{"compound": "[Fe(C7H5O2)(H2O)5]²⁺ complex in water", "system": "octahedral, sextet, ligand bound by 1 carboxyl O; ligand, in any protonation state: benzoate", "method": "ωB97M-V/SMD//B3LYP-D4 with no outer waters", "intrinsic atomic orbital charge on Fe [e]": 1.97, "intrinsic atomic orbital charge on the benzoate ligand [e]": -0.58, "mean intrinsic atomic orbital charge per water ligand [e]": 0.12, "intrinsic atomic orbital charge on the most positive H [e]": 0.452, "spin population on Fe": 4.37}